First-principles data

Q: What does HSE06 give for Na3As-type Na3Sb?
A: The theoretical smallest direct gap is 0.997 eV.
As measured, it has a band gap of 1.1 eV (α).

Q: What does PBEsol give for Cd3ZnS2Te2 in P3m1?
A: The volume is 27.7 Å³ per atom.

Task: estimate the AM05 result for MoRu2 in C2/c.
Answer: theoretical band gap 0.00 eV

Task: estimate the PBEsol result for orthorhombic ZnGeN2 in Pna21 (-1% uniaxial strain along [100]).
Answer: energy relative to the unstrained cell 0.930 meV/atom and uniaxial stress, positive in tension -2.624 GPa